{"compound": "bare Pt(111) against SiOCH (modelled by methylated amorphous SiO2 with 2.8 Si-CH3 and 1.4 OH per nm²)", "system": "initial uptake of tricarbonyl(trimethylenemethane)ruthenium after the inhibitor bis(dimethylamino)dimethylsilane (100 Pa; a layer with a one-molecule gap in each cell wherever it stays, which leaves SiOCH with none), precursor partial pressure 10 Pa", "method": "transition-state theory on optB88-vdW//r2SCAN+rVV10 (no better than guessing on published processes)", "remark": "r2SCAN+rVV10 missed its lab check on sticking probabilities; first steps on ideal surfaces, not a film's selectivity; one patch of a glass that a learned potential made; the slab may have a lower form; this approach missed its lab check on selectivity; uptake on Pt(111) may be too high; uptake on SiOCH may be too low", "log10 of the uptake selectivity for Pt(111) over SiOCH (ratio of rates) at 150 °C": 8.2}